{"compound": "BaS (11-20)", "space_group": "No. 194", "system": "4.4 Å thick", "method": "HSE06@PBE", "calculated band gap [eV]": 3.47, "experiment": "bulk BaS (NaCl type, Fm-3m): band gap 3.81 eV (single crystal, 2 K, indirect, X conduction band to Γ valence band)"}
{"compound": "WSiGe (010)", "space_group": "No. 59", "system": "4.0 Å thick", "method": "r2SCAN", "work function [eV]": 4.60}